{"formula": "low-density amorphous structure of InGaZnO4 at 5.53 grams per cubic centimetre", "case": "In atom (neighbours O at 2.08, 2.10, 2.19, 2.20, 2.21 and 2.56 Å; nearest metal In at 3.26 Å), defect-free, melt-quenched sample 5", "xc": "LAK ΔSCF on r²SCAN geometries", "remark": "not checked against measurements; a learned potential made the glass", "indium 3d core-level binding energy minus its mean value in the film without defects [eV]": -0.42}